Calculated properties

According to r²SCAN + a Boltzmann size-effect model, LiRhIn2 in Fm-3m, cubic (no grain boundaries, completely diffuse surface scattering, orientation average) (remark: not checked against measurements; its bulk resistivity comes from a calculation that missed its lab check) has a ρ(295 K) of a square wire, w = h = 5 nm of 26.8 μΩ cm, a ρ(295 K) of a square wire, w = h = 10 nm of 17.6 μΩ cm, a ρ(295 K) of a square wire, w = h = 20 nm of 12.9 μΩ cm and a ρ(295 K) of a square wire, w = h = 50 nm of 10.2 μΩ cm. At the r²SCAN + Boltzmann transport with a constant mean free path level, CuSe2 in Pa-3 (r2SCAN structure) (remark: not checked against measurements) shows a transverse orbital magnetoresistance Δρ/ρ at Bλ = 100 T nm (averaged over three axes) of 0.81 %, a transverse orbital magnetoresistance Δρ/ρ at Bλ = 1000 T nm (averaged over three axes) of 25 %, a longitudinal Lorentz-force magnetoresistance Δρ/ρ0 (three-axis mean, B × mean free path = 100 T nm) of 0.36 % and a longitudinal Lorentz-force magnetoresistance Δρ/ρ0 (three-axis mean, B × mean free path = 1000 T nm) of 5.7 %. At the r²SCAN+rVV10 level, Pt(MeCp)Me3 adsorbed on Si(110), with one H on each top Si atom (coverage 0.80 per nm², intact) shows an E_def(surface) of 0.00 eV, an E_def(adsorbate) of 0.00 eV, an adsorbate-slab interaction energy, excluding deformation energies of -0.46 eV and a nonlocal correlation contribution to the adsorption energy (dispersion) of -0.37 eV. At the DFT (r2SCAN) level, the As–P complex (As_Ge–P_Ge) in Ge (germanium) (lowest formation energy configuration for each q) (remark: the pair may not be bound; one charge would lose its carrier to a band) shows a (+/2+) double donor level above the valence band of -0.03 eV, a pressure coefficient of ε(+2/+1) − EV of 6 meV/GPa and a pressure dependence of the (+2/+1) level depth below EC, d(EC − ET)/dP of 40 meV/GPa. At the harmonic transition-state theory on RPBE//rev-vdW-DF2 level, O3(ads) → O2(ads) + O(ads) on Rh(111) at an O precoverage of 9.9 nm⁻² (1.01 nm² of surface per periodic cell) (remark: the layer rearranges into a higher form than its reference, and a lower one may exist; the saddle has no imaginary mode on a rigid slab; the search may have missed a lower arrangement of the layer) shows a log10 of the backward rate constant in site⁻¹ s⁻¹ at 300 °C and unit coverages of 2.8. According to transition-state theory on RPBE//r²SCAN+rVV10, the reaction AsH3(g) → AsH2* + H* (dissociative adsorption; AsH2 goes to the Ge atom and H to the Sn atom) at the two atoms of one dimer (bare Ge and bare Sn) on adsorbate-free Ge(001)-(2×1) (cell cross-section 2.56 nm² parallel to the surface) (remark: r2SCAN+rVV10 missed its lab check on barriers) has a lg(r/s⁻¹) per free surface site, gas → TS, 1 Torr, 300 °C of -4.0, a lg(r/s⁻¹) per free surface site, gas → TS, 1 Torr, 400 °C of -3.1, a lg(r/s⁻¹) per free surface site, gas → TS, 1 Torr, 500 °C of -2.3 and a log10 k (s⁻¹) for barrier crossing from the adsorbed state, 300 °C of 5.2. At the r²SCAN+rVV10 level, Pca2₁ ZrO2 with 3.12% Sr on cation sites, compensated by vacancies on 1.56% of O sites (unstressed, one Zr31SrO63 SQS, uniform polarization inversion, SA-type oxygen displacement across the cation planes, Pbcm structure on the path) shows a mean anion travel with respect to the cation sublattice of 0.694 angstrom and a Z* of an anion averaged over its travel of -2.01 e. According to LAK ΔSCF on r²SCAN geometries, an added O atom (bonded to 6 Ti at 2.19 to 2.24 Å; 4.3 Å into the electrode from the electrode's outer plane) at O on N's site (4.3 Å into the electrode from the electrode's outer plane) in a stack of amorphous HfO2 between TiN(001) electrodes with 5.2 more O per nm² (remark: atoms' shifts narrowly missed their lab check; one small model of the interface; the stack has a lower, rebuilt form; the shift's zero is unsure by a few tenths of an eV; includes this model's interface dipole) has an O 1s core-level shift relative to the mean binding energy 3 to 5.5 Å from the metal in defect-free amorphous HfO2 of 1.52 eV.